{"compound": "MgTiN2", "space_group": "R-3m", "method": "r2SCAN", "magnetization M [μ_B/atom]": 0.00}
{"compound": "Pd6HfO8", "space_group": "Fm-3m", "method": "r2SCAN", "average volume per atom [Å³ per atom]": 14.3}
{"compound": "trigonal Mg₂ZnP₂", "space_group": "#156", "method": "r2SCAN", "optical dielectric constant": 9.29, "frequency of the softest optical mode at the Brillouin-zone center [cm⁻¹]": 123, "top of the phonon spectrum at Γ with the LO–TO correction applied [cm⁻¹]": 409, "average frequency of the IR-active modes [cm⁻¹]": 173}
{"compound": "zincblende ZnS", "method": "HSE06", "calculated bandgap energy [eV]": 3.28, "measured": "band gap 3.68 eV (zinc blende, direct, bulk)"}
{"compound": "tetragonal Ti₄WSiB₂", "space_group": "#140", "method": "r2SCAN", "shear modulus [GPa]": 118, "elastic modulus (E) [GPa]": 291}
{"compound": "Ba2LaCu3O7", "space_group": "Pmmm", "method": "r2SCAN, for the best-conducting or the mean polarisation", "remark": "above a zero of ε1 at 0.81 eV that is too damped to count", "energy of the lowest-lying plasmon mode for the most conducting or the mean polarization [eV]": 22.35}
{"compound": "hexagonal Ti₅ON₄", "space_group": "#194", "method": "r2SCAN", "shear modulus [GPa]": 169, "elastic modulus (E) [GPa]": 423}
{"compound": "hexagonal Tc₃Ge(112̄0) surface", "space_group": "#194", "method": "r2SCAN", "work function [eV]": 4.29}